Al₈Be₈Ir₁₆H in Fmm2, spin-restricted / r2SCAN / formation energy -0.81 eV/atom
Ru₂Y₂O₇ in Fd-3m / HSE06 / calculated smallest direct gap 1.79 eV / calculated Eg (with SOC) 1.58 eV
FeTi in Pm-3m / r2SCAN / shear modulus G 117 GPa / modulus of elasticity 295 GPa
Hf₁₀Ge₇ in P-31m / a learned potential, on a structure that the potential relaxed and DFT didn't / volume of the MLFF-optimized structure without DFT optimization 18.68 A^3/atom / energy of formation ΔEf from a machine-learned interatomic potential at the geometry optimized with that potential rather than DFT -0.767 eV/atom / ΔE_MLIP vs. competing phases (MLIP-relaxed, not DFT-relaxed) 23 meV atom⁻¹